Calculated properties

MACE-MPA-0 (machine-learned potential) gives a two-dimensional crystal of ordered NbTe₀.₇₅S₀.₂₅Se (uniaxial Δa/a0 = +3.2% at fixed transverse dimensions, with a the shortest lattice vector) an energy relative to the unstrained cell of 1.321 meV/atom and a uniaxial stress, positive in tension of 0.864 N/m.

Stillinger-Weber (force field) gives trigonal ordered Cd₀.₂₅Zn₀.₇₅S [#156] (+0.8% strain applied along the [0001] axis) an energy relative to the unstrained cell of 0.373 meV/atom and a uniaxial stress, positive in tension of 0.702 GPa.

PET-OMat-S (machine-learned potential) predicts that Y2ScAlN4 [R-3m] (+1.5% biaxial strain in the (10-10) plane) has an energy relative to the unstrained cell of 5.298 meV/atom and a mean in-plane stress, positive in tension of 4.486 GPa.

GFN1-xTB (tight binding) gives a two-dimensional crystal of ordered WS₁.₅Se₀.₅ (uniaxially strained by +2% along a shortest lattice vector) an energy relative to the unstrained cell of 3.932 meV/atom and a uniaxial stress, positive in tension of 2.042 N/m.

GFN1-xTB (tight binding) predicts that monoclinic ordered Ga₀.₂₅Al₀.₇₅P₀.₇₅As₀.₂₅ [#8] (ε_biax = +1% in the (001) plane) has an energy relative to the unstrained cell of 1.570 meV/atom and a mean in-plane stress, positive in tension of 1.127 GPa.

SevenNet-0+D3(BJ) (machine-learned potential) gives rutile hafnia (+1% strain applied along the [110] axis) an energy relative to the unstrained cell of 1.384 meV/atom and a uniaxial stress, positive in tension of 3.502 GPa.

MACE-MPA-0 (machine-learned potential) gives monoclinic cobalt platinum nickel silicide CoPt₂NiSi₄ [#6] (ε_biax = +1% in the (001) plane) an energy relative to the unstrained cell of 2.128 meV/atom and a mean in-plane stress, positive in tension of 2.479 GPa.

DFT-PBE gives orthorhombic tridymite (silicon dioxide) [#20] (+0.8% strain applied along the [100] axis) an energy relative to the unstrained cell of 0.189 meV/atom and a uniaxial stress, positive in tension of 0.492 GPa.

rigid-ion Morse (force field) predicts that ScAlO3 [C2/m] (+4.5% biaxial strain in the (001) plane) has an energy relative to the unstrained cell of 46.09 meV/atom and a mean in-plane stress, positive in tension of 14.18 GPa.

MACE-MPA-0 (machine-learned potential) gives tetragonal Zr₂CN [#123] (-1.5% strain applied along the [001] axis) an energy relative to the unstrained cell of 4.391 meV/atom and a uniaxial stress, positive in tension of -7.569 GPa.

DFT-PBEsol predicts that trigonal AgLi₂HF₂ [#164] ((0001) in-plane biaxial strain of -2.25%, no out-of-plane cell relaxation) has an energy relative to the unstrained cell of 4.616 meV/atom and a mean in-plane stress, positive in tension of -3.516 GPa.

PET-MAD-S 1.6 (machine-learned potential) gives tetragonal ordered Ba₀.₅Sr₀.₅TiO₃ [#123] ((110) in-plane biaxial strain of -3%, no out-of-plane cell relaxation) an energy relative to the unstrained cell of 31.69 meV/atom and a mean in-plane stress, positive in tension of -14.74 GPa.

MACE-MPA-0 (machine-learned potential) gives cubic GaMo₄Se₈ (ε_biax = -2.4% in the (110) plane) an energy relative to the unstrained cell of 10.60 meV/atom and a mean in-plane stress, positive in tension of -3.483 GPa.

DFT-PBE gives orthorhombic ordered AgNaCl₁.₅Br₀.₅ [#25] (ε_biax = +2.4% in the (001) plane) an energy relative to the unstrained cell of 3.248 meV/atom and a mean in-plane stress, positive in tension of 1.015 GPa.

MACE-MPA-0 (machine-learned potential) gives Ba2ZrPbO6 [Fm-3m] (+2% biaxial strain in the (111) plane, other dimensions held) an energy relative to the unstrained cell of 11.34 meV/atom and a mean in-plane stress, positive in tension of 5.462 GPa.

MACE-MPA-0 (machine-learned potential) gives Hf2ZrTi3N6 [Cm] (+1% biaxial strain in the (001) plane) an energy relative to the unstrained cell of 3.007 meV/atom and a mean in-plane stress, positive in tension of 4.416 GPa.

PET-OMat-S (machine-learned potential) gives WMoO6 [P4mm] (-2.4% biaxial strain in the (001) plane) an energy relative to the unstrained cell of 21.09 meV/atom and a mean in-plane stress, positive in tension of -9.480 GPa.

SevenNet-0 (machine-learned potential) gives tetragonal magnesium gadolinium germanide MgGd₂Ge₂ [#127] (ε_biax = -0.5% in the (100) plane) an energy relative to the unstrained cell of 0.336 meV/atom and a mean in-plane stress, positive in tension of -0.460 GPa.

DFT-r2SCAN predicts that tetragonal Cu₂CN₂ [#139] ((100) in-plane biaxial strain of -2.25%, no out-of-plane cell relaxation) has an energy relative to the unstrained cell of 11.81 meV/atom and a mean in-plane stress, positive in tension of -6.777 GPa.

SevenNet-l3i5 (machine-learned potential) predicts that trigonal strontium manganese arsenide SrMn₂As₂ [#164] (ε_biax = -0.8% in the (0001) plane) has an energy relative to the unstrained cell of 0.918 meV/atom and a mean in-plane stress, positive in tension of -0.882 GPa.

DFT-r2SCAN gives tetragonal ordered TiPtSi₀.₅Ge₀.₅ [#115] (-3.6% strain along the [100] axis, no transverse cell relaxation) an energy relative to the unstrained cell of 20.66 meV/atom and a uniaxial stress, positive in tension of -10.92 GPa.

PET-OMAD-S (machine-learned potential) gives YTlBr4 [Cmmm] (+0.75% uniaxial strain along [001]) an energy relative to the unstrained cell of 0.164 meV/atom and a uniaxial stress, positive in tension of 0.184 GPa.

rev-vdW-DF2 gives SnGe7Se8 [Cm] (+1% uniaxial strain along [100]) an energy relative to the unstrained cell of 0.104 meV/atom and a uniaxial stress, positive in tension of 0.214 GPa.

MACE-MPA-0 (machine-learned potential) predicts that orthorhombic ordered Ta₀.₂₅Nb₀.₇₅As₀.₂₅P₀.₇₅ [#25] (-1.5% strain applied along the [100] axis) has an energy relative to the unstrained cell of 3.154 meV/atom and a uniaxial stress, positive in tension of -4.224 GPa.

PET-OMat-S (machine-learned potential) predicts that monoclinic silver bismuth oxide AgBiO₂ [#12] (+2.4% strain applied along the [001] axis) has an energy relative to the unstrained cell of 1.546 meV/atom and a uniaxial stress, positive in tension of 0.964 GPa.

DFT (LDA) predicts that tetragonal magnesium lead oxide MgPb₃O₄ [#107] (ε_biax = +1.5% in the (001) plane) has an energy relative to the unstrained cell of 3.637 meV/atom and a mean in-plane stress, positive in tension of 2.113 GPa.

PET-OMat-S (machine-learned potential) predicts that monoclinic ordered AlP₀.₅As₀.₅ [#8] (ε_biax = -0.8% in the (001) plane) has an energy relative to the unstrained cell of 1.435 meV/atom and a mean in-plane stress, positive in tension of -1.337 GPa.

PET-MAD-S 1.6 (machine-learned potential) gives a two-dimensional crystal of germanium monosulfide (GeS) (-1.2% equibiaxial in-plane strain) an energy relative to the unstrained cell of 1.828 meV/atom and a mean in-plane stress, positive in tension of -0.615 N/m.

MACE-MPA-0 (machine-learned potential) predicts that orthorhombic La₃Sc intermetallic [#44] (-1.2% strain applied along the [010] axis) has an energy relative to the unstrained cell of 0.947 meV/atom and a uniaxial stress, positive in tension of -0.761 GPa.

GFN1-xTB (tight binding) gives a two-dimensional crystal of ordered W₀.₅Mo₀.₅S₂ (uniaxially strained by -1% along a shortest lattice vector) an energy relative to the unstrained cell of 0.935 meV/atom and a uniaxial stress, positive in tension of -1.012 N/m.

EAM (force field) gives hexagonal NiMg₂ (-1% strain applied along the [0001] axis) (remark: doubtful: it relaxed to a cell whose proportions differ from the given one's by over 8%) an energy relative to the unstrained cell of 0.324 meV/atom and a uniaxial stress, positive in tension of -0.536 GPa.

DFT-PBE predicts that wurtzite magnesium telluride (ε_biax = -2.4% in the (0001) plane) has an energy relative to the unstrained cell of 7.700 meV/atom and a mean in-plane stress, positive in tension of -1.516 GPa.